compound  symmetry  system  method  remark  result
InTe  -  (110) film, ~13 Å thick  revPBE  -  vacuum work function 4.2 eV
SnBiSbTe₄  C2/m  -  r2SCAN  -  mass density 6.975 g cm⁻³; mean nearest-neighbour distance 2.992 Å; cell length a 27.15 Å; b-axis lattice constant 4.350 Å; cell length c 7.778 Å; β angle of the conventional unit cell 95.70 deg
ordered GaSe₀.₇₅S₀.₂₅  P3m1  Ge substitutional on Ga (site 1 of 4), site fraction 1/16  LDA  doubtful: it includes the strain energy of another functional's geometry  substitutional energy 1.6 eV
(001) B20 PtGa surface  -  5.0 Å thick film  PBE  doubtful  density of states N(E) averaged over approximately EF ± 0.2 eV 0.493 states/eV per atom